* H_i near the a-La₂O₃/a-SiO₂ interface, z = 5.5 Å into a-La₂O₃ (z = 0 at interface 1), bonding neighbors: q = +2, 1 La + 1 O, and q = -1, 4 La: TASK (remark: one site in one model; one charge is only metastable; the glass itself may hold the carrier; includes a wider rearrangement of the stack; not converged with the cell's size; its depth differs with its charge; the same calculation in HSE06 missed its lab check) (+2/+1) charge transition level above the VBM of amorphous La₂O₃ -0.22 eV